Calculated properties

Crystal & Symmetry & System & Functional & Remark & Result \\
\hline
a-InGaO (In:Ga = 1:5) & - & Ga atom (neighbours O at 1.86, 1.86 and 1.87 Å; H at 1.53 Å; nearest metal Ga at 2.94 Å; 1.53 Å from the defect) at an O vacancy holding one H (charge -1; as H on metal; the missing O was bonded to 3 Ga; nearest metals Ga at 1.8 Å, Ga at 1.8 Å, Ga at 2.0 Å, Ga at 3.3 Å and Ga at 3.6 Å) & HSE06 ΔSCF on r2SCAN geometries & not checked against measurements; a learned potential made the glass; metals trap two of the electrons, and in HSE06 such forms are almost never as stable as charge +1; without the cell's charged background, about 0.2 eV higher per unit of positive charge & core-level Ga 2p binding-energy shift (relative to its element's mean in the defect-free film) -0.55 eV \\
cyclo[C(CH3)(CHC(CH3)(O))OSi] adsorbed on Rh(100) & - & - & r2SCAN+rVV10//rev-vdW-DF2 & the same calculation in rev-vdW-DF2 missed its lab check & formation energy (against CH4(g), H2O(g), SiH4(g) and H2(g)) 1.24 eV \\
TiN(001)/a-HfO₂/TiN(001) MIM structure & - & O atom (bonded to 3 Hf at 1.99 to 2.31 Å; 2.7 Å from the defect's centre; 4.0 Å into the amorphous HfO2 from the electrode's outer plane) at interstitial O (1.9 Å into the amorphous HfO2 from the electrode's outer plane) in a stack & PBEsol ΔSCF on r2SCAN geometries & atoms' shifts narrowly missed their lab check; one small model of the interface; the stack has a lower, rebuilt form; includes a wider rearrangement of the stack; atoms move off their sites; the oxide's binding energies are probably too high & core-level O 1s binding energy (from the Fermi level, calibrated to one measured line) 530.71 eV \\
reaction MoH2Cp2* → MoH2(Cp)* + (Cp)* on Mo(321) precovered with 1.8 (Cp) per nm² & - & A = 1.67 nm² & rev-vdW-DF2 & this method missed its lab check on clean surfaces' barriers; the barrier may be far too high, as the path may not begin at the reactant's lowest pose & energy of the transition state less that on the clean surface, both relative to the gas 1.70 eV \\
amorphous 1:2:1 indium-gallium-zinc oxide & - & O atom (bonded to 1 In, 1 Ga and 1 Zn; 2.73 Å from the defect) at an O vacancy holding one H (charge +1; as H on metal; the missing O was bonded to 2 Ga and 1 Zn; nearest metals Ga at 1.7 Å, Zn at 2.2 Å, Ga at 2.9 Å, Ga at 3.0 Å and Zn at 3.3 Å) & LAK on r2SCAN geometries & such values missed their lab check; a learned potential made the glass; includes a lasting rearrangement of the glass & quadrupole coupling C_Q of ¹⁷O 5.31 MHz \\
ordered Hf₀.₅Zr₀.₅O₂ & No. 4 & Rh substitutional on Zr, atomically ordered alloy & HSE06 & - & zero phonon line (hole capture at charge -2) 3.60 eV; relaxation energy (hole capture at charge -2) 1.46 eV; mean phonon energy (hole capture at charge -2) 50 meV; lower bound on the Huang Rhys factor (hole capture at charge -2) 29.0; classical barrier to nonradiative capture (hole capture at charge -2) 0.79 eV; emission peak if radiative (hole capture at charge -2) 2.15 eV \\
NbSi₂ & No. 180 & K diffusion via vacancies, Si-substitutional, in a pair with V_Si, rich limits at Δμi = 0 or zero vacancy formation energy, whichever is reached first, without other compounds & RPBE on r2SCAN geometries & the same calculation in r2SCAN missed its lab check; diffusion in real samples may be far faster & activation energy of diffusion with equilibrium vacancies (Nb-rich) 1.74 eV; activation energy of diffusion with equilibrium vacancies (Si-rich) 2.53 eV \\
gas-phase ion-pair formation e⁻ + SiEt(OMe)3 → Si(OMe)3⁺ + C2H5⁻ + e⁻ & - & - & CCSD(T)//ωB97X-D3(BJ) & not checked against measurements & thermochemical threshold energy at 0 K 10.25 eV \\
gas-phase abstraction reaction of ZrF₄ with GeH₃ to give ZrF₃ and GeH₃F & - & - & PW6B95-D3(BJ)//ωB97X-D3(BJ) & the same calculation in ωB97M-V missed its lab check on transition metals' reaction enthalpies & reaction enthalpy at 298 K 116.5 kJ/mol \\
NiCl2(10-14) with one added NiCl2 unit & - & reaction Ni(NMe2)2* → Ni(NMe2)2(g) at the added Ni atom (originally bonded to 4 Cl), 1.44 nm² cell & RPBE//r2SCAN+rVV10 & not checked against measurements; its electronic state is in doubt & desorption energy of the etch product 0.05 eV \\
a free-standing (0001) film of 7 cation layers cut from α (corundum, R-3c) Al2O3 & - & indexed on a 4.8 × 4.8 × 13.0 Å cell, 2×2 cell, bare, doped with 2 Mg for Al and 1 O vacancy per 78 Å² cell, dopants in the outermost cation layer & PBEsol on r2SCAN+rVV10 geometries & the same calculation in r2SCAN+rVV10 missed its lab check & segregation energy from the film's middle (negative if favorable) -0.524 eV per Mg \\
the reaction Si2H6* → 2 SiH3* on Ni/Si-terminated NiSi(111) precovered with 2.6 PF3 per nm² & - & 1.16 nm² cell & rev-vdW-DF2 & this method missed its lab check on clean surfaces' barriers; the surface itself rearranges; the layer rearranges into a higher form than its reference, and a lower one may exist & activation barrier from the adsorbed reactant 0.65 eV; reverse activation barrier from the separately adsorbed products 2.18 eV \\
Ir & No. 225 & randomly distributed substitutional Mg on Ir sites, c = 2.9/100 per lattice site & r2SCAN on PBEsol geometries & - & rough share of the projected density of states at the Fermi level (on Ir) 100 %; rough share of the projected density of states at the Fermi level (on Mg) 0.0 % \\
reaction Cu(C2H4)* → Cu* + C2H4* on Al/Cu-terminated η2-CuAl(001) (axes b < c < a) & - & - & RPBE//rev-vdW-DF2 & - & activation barrier from the adsorbed reactant 0.57 eV \\
a bilayer of GaSe-type Ga2SeTe (Se-Ga-Ga-Te from the bottom) in AbbA CaaC stacking & - & sites lettered from the bottom, anions in capitals & rev-vdW-DF2 & not checked against measurements; sensitive to the choice of valence shells & energy relative to AbbA BccB stacking 7.25 meV per unit cell; interlayer spacing between the facing atomic planes 3.333 Å \\
amorphous 1:3:2 indium-gallium-zinc oxide & - & metal atom (of those within 4 Å) whose 1s level changes most at interstitial H (charge +1) & HSE06 ΔSCF on r2SCAN geometries & not checked against measurements; a learned potential made the glass; some sites include a lasting rearrangement of the glass & scatter (1σ) of the core-level Ga 2p binding-energy shift (over 15 sites where that is Ga) 0.25 eV; scatter (1σ) of the core-level In 3d binding-energy shift (over 5 sites where that is In) 0.24 eV; scatter (1σ) of the core-level Zn 2p binding-energy shift (over 15 sites where that is Zn) 0.29 eV \\
pristine W(110) & - & C atom (bonded to H and 2 C, and to W of the surface) of intact adsorbed HfCp(NMe2)3, adsorbed at a surface density of 0.88 × 10¹⁴ per cm² & PBEsol ΔSCF on r2SCAN+rVV10 geometries & not checked against measurements; partly dissociated, with a bond stretched by over 18% & core-level C 1s binding-energy shift (relative to C bonded to H, 2 C and Hf in gaseous HfCp(NMe2)3, after adding the adsorbate-free surface's work function) -0.76 eV \\
the reaction Ru(C2H5)Cp(CO)2* + O* → Ru(CH3CH)Cp(CO)2* + OH* on Ru(10-15) precovered with 5.9 O per nm² & - & 1.69 nm² cell & rev-vdW-DF2 & this method missed its lab check on clean surfaces' barriers; the layer rearranges into a higher form than its reference, and a lower one may exist; the search may have missed a lower arrangement of the layer; the clean surface's cell may differ in width; it binds differently on the clean surface & energy of the transition state less that on the clean surface, both relative to the gas 0.33 eV \\
(0001) surface of β-Si₃N₄ bearing 6.0 NH₂ and 6.0 NH per square nanometer & - & band of the bend of NH bonded to two Si (mixed with the antisymmetric Si-N stretch of NH bonded to two Si; the 2nd highest in wavenumber of 3 such; one mode per cell) at the reacting site before the step N-HfCl3* + NH3 → N-HfCl2(NH2)* + HCl (earlier: HfCl4 binds at N-H and loses Cl as HCl), simulation cell of 1.5 nm² & PBEsol & such values missed their lab check in r2SCAN+rVV10 & harmonic wavenumber 1120 cm-1 \\
the aqueous cleavage of the Si-O bond of Si(OH)2-O in the ring Si(OH)2O(SiH2O)4 (a cluster model of SiO2) by H3PO4 & - & 3 further explicit waters, etchant at 1 mol/L, associative path & LC-ωPBE-D3(BJ)/SMD//B3LYP-D4 & this method missed its lab check & Gibbs energy of the first intermediate relative to the separated reactants (adduct, 25 °C) 39.5 kJ/mol \\
GeO₂(110) (rutile, initially clean) following 1:2 O-to-F exchange of 8.4 O/nm² & - & reaction O(surface) + 2 HF(g) → 2 F(surface) + H2O(g), cell area 1.07 nm² & r2SCAN+rVV10 & not checked against measurements; sensitive to the slab's thickness & mean reaction energy (from zero up to this coverage) -1.06 eV; mean reaction energy (from 5.6 per nm² up to this coverage) -0.59 eV \\
a-InGaZnO₄ (6.9 OH/nm²) & - & Zr atom (in C7H12NOZr; bonded to O, N and 5 C, and to 2 O of the surface) of the adsorbed product of the step O-Zr(C5H5)(NMe2)2* + H2O → O-Zr(C5H5)(NMe2)(OH)* + HNMe2 (earlier: ZrCp(NMe2)3 binds at O-H and loses NMe2 as HNMe2), adsorbed at a surface density of 0.86 × 10¹⁴ per cm² & PBEsol ΔSCF on r2SCAN+rVV10 geometries & its lab check passed, but had no case like this; one small patch, and a learned potential made the glass; the surface is metastable, as it has a lower form; its calibration, in a metal, may not carry over; the product may have lower forms; less sure for a transition metal in a compound & core-level Zr 3d5/2 binding energy (from the vacuum level of the adsorbate-free surface, calibrated to one measured line) 185.66 eV \\
wurtzite AlN & - & Zn–Y complex (Zn_Al–Y_Al), lowest-energy configuration for each charge state & HSE06 & not checked against measurements & relaxation volume (charge 0) 15.5 Å³; slope of the formation energy with tensile biaxial strain in the (001) plane (charge 0) -409 meV/%; slope of the formation energy with tensile strain under uniaxial stress along [100] (charge 0, minimum over orientations) -149 meV/%; slope of the formation energy with tensile strain under uniaxial stress along [100] (charge 0, maximum over orientations) -138 meV/% \\
amorphous Al2O3 on amorphous SiO2 & - & O atom (bonded to 3 Al at 1.83 to 1.87 Å; 2.4 Å from the defect's centre; 4.7 Å into the amorphous Al2O3 from the interface) at an O vacancy (charge +2; 3.7 Å into the amorphous Al2O3 from the interface) in a stack & PBEsol ΔSCF on HSE06 geometries & atoms' shifts narrowly missed their lab check; one small model of the interface; includes a wider rearrangement of the stack & core-level O 1s binding-energy shift (relative to the same atom without the defect) 0.98 eV; initial-state part of the O 1s shift (relative to the same atom without the defect) 1.01 eV; final-state (screening) part of the O 1s shift (relative to the same atom without the defect) -0.03 eV \\